We ran PET-OMat-S (machine-learned potential) on NaSbSe₂ (R-3m, #166) and found that its single-crystal elastic constant C44 is 19.13 GPa, its Voigt-Reuss-Hill Poisson ratio ν_VRH is 0.264, its vL (polycrystal) is 3.635 km s⁻¹, its vt (polycrystal) is 2.058 km s⁻¹ and its Debye characteristic temperature from elastic data is 228.7 K. We ran HSE06+D3 on C4H6O2 (P21/c) (at 3 GPa) and found that its distance from carbon to the furthest atom in its first coordination sphere is 1.495 Å and its volume change is -14.52 %. When LaInCdTeSe2 (Pm) (on the lattice of LaInZnTeSe2) is calculated with DFT-r2SCAN, the computed energy gap is 1.40 eV. When PdGeF₆ (R-3m, #166) is calculated with DFT-HSE06, the average electron effective mass is 1.10 m_0. When hexagonal Sb₂Te (P-3m1, #164) (+1.5% [11-20] uniaxial strain) is calculated with r2SCAN+D3(BJ), the ⟨ε⊥⟩ is -0.585 %. When LaO2 (Fm-3m) is calculated with rSCAN, the DOS near EF (about ±0.2 eV) is 1.907 states/eV per atom and the average electron speed at the Fermi level is 1.619 10⁵ m/s. When CrNi₃ (Pmmm, #47) (+0.5% biaxial strain parallel to (001)) is calculated with DFT-PBEsol, the computed energy gap is 0.00 eV. When ScGe₃O₆H₃ (R3m, #160) is calculated with DFT-r2SCAN, the V/N is 14.1 Å^3/atom. When IrAsTe (Pca2₁, #29) (-0.75% [010] uniaxial strain) is calculated with r2SCANh, the computed energy gap is 1.53 eV. We ran DFT-PBEsol on HfTi₃CrC₅ (R3m, #160) and found that its V/N is 10.0 Å^3/atom. When ZrTa₃Pt₂Ge₄ (Cm, #8) (-0.5% [001] uniaxial strain) is calculated with DFT-HSE06, the DOS near EF (about ±0.2 eV) is 0.287 states/eV per atom, the elastic strain energy is 0.173 meV per atom and the σ (uniaxial, tension positive) is -0.672 GPa. When ordered ZrS₁.₅Se₀.₅ (Fmm2, #42) is calculated with HSE06+D3(BJ), the DOS near EF (about ±0.2 eV) is 0.141 states/eV per atom.